Calculated properties

BaPd2Sb2 (P4/mmm), (001)-plane biaxial strain: -1% by PBEsol -> atomic volume 24.4 A^3/atom
SnSe2 (I-42d), on the lattice of SnS2 by PBEsol (remark: doubtful) -> total (electronic + ionic) dielectric constant 16.4 [expt.: unstrained SnSe2 (P-3m1): static permittivity = 23.2 (in the basal plane, infrared reflectivity)]
KSbV2O8 (R-3), on the lattice of KSbP2O8 by PBE -> calculated band gap 2.73 eV
SnGeSe4 (P-3m1), +2.4% [0001] uniaxial strain by LDA (VWN) -> DOS within ~0.2 eV of E_F 0.270 states/eV per atom